With r2SCAN+rVV10, we obtain for CaPtBi (F-43m) a magnetic moment per atom of 0.00 μB per atom.
Calculations on Na3YIBr5 (Fdd2) with r2SCAN+rVV10 yield a magnetic moment per atom of 0.00 μB per atom.
Calculations on K2NaTlV2O6F2 (P-3m1) with r2SCAN yield a magnetic moment per atom of 0.00 μB per atom.
Calculations on YZrF7 (P21) with r2SCAN yield a magnetic moment per atom of 0.00 μB per atom.
With PBE, we obtain for NiPt2Zn3Sb3 (P3m1) a magnetic moment per atom of 0.00 μB per atom.
With r2SCAN, we obtain for PaIr3B2 (P4/mmm) a magnetic moment per atom of 0.00 μB per atom.
With r2SCAN, we obtain for Rb3WO4F (Imma) a magnetic moment per atom of 0.00 μB per atom.
Calculations on Ca2Cd2ZnO5 (R-3m) with r2SCAN yield a magnetic moment per atom of 0.00 μB per atom.